Compound, Symmetry, Case, Functional, Result
Y2MgAl, "P4/mmm, No. 123", -, HSE06, B_0 54 GPa
RbNaLiH3, "Imm2, No. 44", -, GGA-PBEsol, mean atomic volume 15.6 Å^3/atom
NaIBr6, "R-3, No. 148", -, PBEsol+SOC, wavenumber of the lowest-lying optical phonon at the Brillouin zone centre (negative if imaginary) 34.83 1/cm
SrZnInAl2, "Imm2, No. 44", using the SrZnInGa2 cell parameters, rSCAN, mean density of states in a window of roughly ±0.2 eV centred on E_F 0.255 states/eV per atom